Calculations on molybdic anhydride (MoO3) (space group Pnma) with r2SCAN shifted to the HSE06 gap yield an absorption threshold for vertical transitions at α = 1 μm⁻¹ of 3.75 eV, a theoretical offset of the absorption onset above the band gap of 0.77 eV, an absorption threshold for vertical transitions at α = 10 μm⁻¹ of 3.88 eV, a direct-transition absorption coefficient α(589 nm) of 0.00 per μm and a theoretical maximum power conversion efficiency of a 0.5 μm thick solar cell from direct absorption of 1.0 %.
Calculations on AuInSn (space group P4_2/mmc) with r²SCAN yield an electric field gradient V_zz at In of -2.87 ×10²¹ V/m², an EFG asymmetry (In) of 0.00, an In NQCC (absolute value) of 53.5 MHz, a highest nuclear quadrupole resonance frequency of indium of 8.92 MHz, an electric field gradient V_zz at Sn of 2.01 ×10²¹ V/m² and an EFG asymmetry (Sn) of 0.00.
Calculations on LaMnF5 (space group C2/c) with r2SCAN+U yield a formation energy per atom of -3.75 eV atom⁻¹.
Calculations on CaAl4 (space group I4/mmm) with r²SCAN yield a smallest aluminum–aluminum separation d_min of 2.55 Å and a closest Ca–Al contact distance of 3.32 Å.
Calculations on NiRu3Rh2 (space group P-1) with r²SCAN yield a theoretical band-gap energy of 0.00 eV.
Calculations on Li3Np3TiS8 (space group R-3m) with r²SCAN yield a modulus of the Np atomic spin moment with SO coupling of 3.35 Bohr magnetons, a modulus of the Ti atomic spin moment with SO coupling of 0.46 Bohr magnetons and a net spin moment with SOC of 11.62 μB per formula unit.
Calculations on YPdTeO6 (space group P-31c) with r²SCAN yield an average net Bader charge per Y atom of 2.35 e, an average net Bader charge per Pd atom of 1.32 e, an average net Bader charge per Te atom of 3.43 e and an average net Bader charge per O atom of -1.18 e.
With r²SCAN, we obtain for Eu2VO4(SO4) (space group I-4m2) an atomic volume of 14.0 Å³/atom.
Calculations on BaMgPF (space group P4/nmm) with r²SCAN yield a B/G of 1.66, a longitudinal wave velocity of 4.86 km/s, a shear wave velocity of 2.81 km/s, an average sound speed v_avg of 3.12 km/s, a Debye temperature θ_D of 330 K and a minimum lattice thermal conductivity of 0.74 W/m·K.
Calculations on Ag12Ga3Sn (space group P4/mmm) with r²SCAN yield an Ag 4d PDOS per atom integrated over occupied states of 9.8, an occupied Ag 4d band centre relative to E_F of -5.08 eV, a Ga 4s PDOS per atom integrated over occupied states of 1.5, an occupied Ga 4s band centre relative to E_F of -6.36 eV, a Ga 4p PDOS per atom integrated over occupied states of 2.5 and an occupied Ga 4p band centre relative to E_F of -3.33 eV.
With r²SCAN, we obtain for ScTaC2 (space group R-3m) a Sc 3d PDOS per atom integrated over occupied states of 1.8, a Ta 5d PDOS per atom integrated over occupied states of 3.5, a C 2p PDOS per atom integrated over occupied states of 3.4 and an occupied C 2p band centre relative to E_F of -2.93 eV.
Calculations on RuRhPt (space group I4mm) with r²SCAN yield a CIELAB lightness of 90, an a* (CIELAB colour) of 0.00, a colour coordinate b* of 2 and a C* (CIELAB color) of 2.
With r2SCAN+U shifted to the HSE06 gap, we obtain for RbCr3O8 (space group C2/m) a refractive index at 15° from [001] at a wavelength of 589 nm of 2.14, a 589 nm refractive index along an indicatrix axis inclined at 23° to a of 2.20 and a real part of the refractive index at 589 nm with the electric field 9° off the b axis of 2.23.
With r²SCAN, we obtain for YTa2Ga4 (space group I4/mmm) an yttrium 4d density of states at the Fermi energy per eV per yttrium atom of 0.43, a tantalum 5d density of states at the Fermi energy per eV per tantalum atom of 0.71, a gallium 4s density of states at the Fermi energy per eV per gallium atom of 0.013 and a gallium 4p density of states at the Fermi energy per eV per gallium atom of 0.12.
With r2SCAN+rVV10, we obtain for SrLa2Te4 (space group Imma) a centre of gravity of the occupied Te 5p states with respect to the top of the valence band of -1.47 eV.
With r2SCAN+U, we obtain for Sr2FeMoO6 (space group C2/m) an intensity reflection coefficient at 450 nm of 19 %, an intensity reflection coefficient at 550 nm of 14 %, an intensity reflection coefficient at 633 nm of 10 % and an intensity reflection coefficient at 650 nm of 10 %.
With HSE, we obtain for In2Rh3O8 (space group C2/m) a theoretical band-gap energy of 0.60 eV.
Calculations on MgZr2Ir2 (space group Immm) with r²SCAN yield an intensity reflection coefficient at 450 nm of 48 %, an intensity reflection coefficient at 550 nm of 41 %, an intensity reflection coefficient at 633 nm of 47 % and an intensity reflection coefficient at 650 nm of 48 %.
With r²SCAN, we obtain for Ti6NiPd5 (space group C2/m) a closest Ti–Ni contact distance of 2.69 Å and a closest Ti–Pd contact distance of 2.70 Å.
Calculations on La2ZnSn2 (space group C2/m) with r²SCAN yield a closest Zn–Sn contact distance of 2.75 Å and a closest La–Zn contact distance of 3.07 Å.
Calculations on SrMgCu (space group P-62m) with r²SCAN yield a bare intraband plasma frequency ħω_p of 3.87 eV, a minimum unscreened ħω_p over polarizations of 3.54 eV, a lowest plasmon frequency of 10.60 eV, a negative of the ratio of the real to the imaginary part of the permittivity at 633 nm of 1.3, a solar absorptance α_s (opaque) of 28 % and a fraction of daylight transmitted by a 10-nm-thick film of 43 %.
With r2SCAN+rVV10 shifted to the HSE06 gap, we obtain for CdGa2SnAs4 (space group I-42m) a refractive index perpendicular to the c axis at 589 nm of 4.26 and a refractive index at 589 nm for light polarized along c of 4.22.
Calculations on MnRu4Al3 (space group P4/mmm) with r²SCAN (remark: metallic, and in good metals electrons carry most of the heat) yield a B/G of 1.71, a longitudinal wave velocity of 6.81 km/s, a shear wave velocity of 3.90 km/s, an average sound speed v_avg of 4.34 km/s, a Debye temperature θ_D of 547 K and a minimum lattice thermal conductivity of 1.5 W/m·K.
With r2SCAN+rVV10, we obtain for AcPuN2I (space group P2_1/m) a formation energy per atom of -1.63 eV atom⁻¹.